Calculated properties

Calculations on La2FeIr4Sn3 (space group P-4m2) (lattice parameters set to La2FeIr4Ge3 values) with PET-OMat-S (machine-learned potential) yield a shear modulus (Hill average) of 41.19 GPa, a Young's modulus (Hill average) of 116.3 GPa, an elastic constant C11 of 249.3 GPa, an elastic constant C12 of 185.1 GPa, an elastic constant C13 of 206.4 GPa and an elastic constant C33 of 309.1 GPa.
Calculations on Gd4BiSbN4 (space group P4/mmm) with HISS yield a density of states within about 0.2 eV of the Fermi level of 0.282 states/eV per atom, a spin polarisation near the Fermi level of 46.89 % and a largest spin moment on one atom of 6.933 μB.
Calculations on NaAu3ZrTe4 (space group Imm2) with PBEsol (remark: doubtful) yield a hole mass (harmonic mean over directions) of 0.294 m_e.
With r2SCAN, we obtain for MgSc2Fe (space group P4/mmm) (+1% equibiaxial strain in (001)) a strain normal to the (001) plane of -1.033 %.
With LDA, we obtain for TiSn2S3Se3 (space group R3) (remark: doubtful: it includes the strain energy of another functional's geometry) an energy of formation of -0.63 eV/atom.
With HSE06, we obtain for La4Ni6Au2SiGe7 (space group I-42m) (+2% biaxial strain in the (001) plane) a volume of 18.1 Å³/atom.
With PET-OMat-S (machine-learned potential), we obtain for Ru3Si (space group Fm-3m) a volume of 13.7 Å³/atom.
With r2SCAN, we obtain for Sn2CdZnSe4 (space group I-42m) an energy of formation of -0.40 eV/atom.